Calculated properties

crystal	symmetry	case	method	remark	result
InGaZnO₄	P2/m	hydrogen-fluorine pair (Hᵢ–Fᵢ), no cation disorder, net spin moment per supercell 1 μB in charge state +1 and 0 μB in charge state 0	DD-r2SCAN	the same atoms are lower as another defect; such values missed their lab check	vertical emission energy if radiative (electron capture at charge +1) 1.45 eV; vertical photoionization energy (hole release from charge +1) 2.64 eV
CuAu-I ordered InGaAs2	P-4m2	Nb on Ga's site, net spin 1 μB at charge +1 and 2 μB at charge 0	DD-r2SCAN	such values missed their lab check	vertical emission energy if radiative (electron capture at charge +1) 0.14 eV; vertical photoionization energy (electron release from charge 0) 0.37 eV; vertical emission energy if radiative (hole capture at charge 0) 0.28 eV; vertical photoionization energy (hole release from charge +1) 0.51 eV
quartz (SiO₂)	P3₂21	yttrium atom occupying a silicon lattice site (YSi), total spin moment of 1 μB in the 0 charge state and 0 μB in the -1 charge state	DD-r2SCAN	it has rearranged away from the named sites; such values missed their lab check	vertical emission energy if radiative (electron capture at charge 0) 4.07 eV; vertical photoionization energy (electron release from charge -1) 8.83 eV; vertical emission energy if radiative (hole capture at charge -1) 1.75 eV; vertical photoionization energy (hole release from charge 0) 6.51 eV
Si-I	-	platinum on a lattice site (PtSi), total spin moment of 0 μB in the +2 charge state and 1 μB in the +1 charge state	HISS	such values missed their lab check	vertical emission energy if radiative (electron capture at charge +2) 1.17 eV; vertical photoionization energy (hole release from charge +2) 0.25 eV
beta-Si3N4	P63/m	Ir on Si's site, net spin 0 μB at charge -3 and 1 μB at charge -4	r2SCAN	an unsure charge correction; such energies were too low in their lab check	vertical emission energy if radiative (electron capture at charge -3) 0.17 eV; vertical photoionization energy (electron release from charge -4) 2.31 eV; vertical emission energy if radiative (hole capture at charge -4) 2.68 eV; vertical photoionization energy (hole release from charge -3) 4.82 eV
monoclinic HfO2	P21/c	Cd on Hf's site, net spin 1 μB at charge -1 and 0 μB at charge -2	HSE06	one charge is never the lowest (negative U); such energies were too low in their lab check	vertical emission energy if radiative (electron capture at charge -1) 3.32 eV; vertical photoionization energy (electron release from charge -2) 5.54 eV
β-Ga₂O₃	C2/m	vacancy-vacancy pair (VO–VO), first O site 3-coordinate by Ga, mean 1.91 Å, second O site 3-coordinate by Ga, mean 1.87 Å, spin-only moments 1 μB (charge +3) and 0 μB (charge +2), charge +3 in a higher-lying local minimum	DD-r2SCAN	one charge is never the lowest (negative U); the pair isn't bound at some charges; the host also self-traps holes; such values missed their lab check	vertical emission energy if radiative (hole capture at charge +2) 0.21 eV; vertical photoionization energy (hole release from charge +3) 3.27 eV
4H-SiC	P6₃mc	rhodium atom occupying a silicon lattice site (RhSi), at the h site of Si, total magnetic moment 1 μ_B for q = 0 and 2 μ_B for q = -1	HISS	such values missed their lab check	vertical emission energy if radiative (electron capture at charge 0) 0.96 eV; vertical photoionization energy (electron release from charge -1) 1.67 eV; vertical emission energy if radiative (hole capture at charge -1) 2.01 eV; vertical photoionization energy (hole release from charge 0) 2.73 eV
hexagonal GaN	-	vacancy-vacancy pair (VN–VGa), total spin moment of 1 μB in the +1 charge state and 0 μB in the 0 charge state	r2SCAN	such energies were too low in their lab check	vertical emission energy if radiative (electron capture at charge +1) 1.10 eV; vertical photoionization energy (electron release from charge 0) 1.95 eV; vertical emission energy if radiative (hole capture at charge 0) 0.41 eV; vertical photoionization energy (hole release from charge +1) 1.26 eV
C	Fd-3m	hafnium on a lattice site (HfC), total spin moment of 1 μB in the +1 charge state and 0 μB in the 0 charge state	r2SCAN	such energies were too low in their lab check	vertical emission energy if radiative (electron capture at charge +1) 3.93 eV; vertical photoionization energy (hole release from charge +1) 0.42 eV
hexagonal La2O3	P-3m1	Mn on La's site, net spin 3 μB at charge +1 and 4 μB at charge 0, in a metastable form at charge 0	DD-r2SCAN	one charge is never the lowest (negative U); such values missed their lab check	vertical emission energy if radiative (electron capture at charge +1) 2.35 eV; vertical photoionization energy (electron release from charge 0) 5.53 eV
m-ZrO₂	-	silicon atom occupying a zirconium lattice site (SiZr), net spin moment: 1 μB for charge +1, 0 μB for charge 0, metastable defect configuration for charge 0	HISS	it has rearranged away from the named sites; the host also self-traps holes; such values missed their lab check	vertical emission energy if radiative (hole capture at charge 0) 0.07 eV; vertical photoionization energy (hole release from charge +1) 3.28 eV